First-principles data

With HSE06, we obtain for CsHf4O7N (Cm) a theoretical least direct gap of 5.10 eV.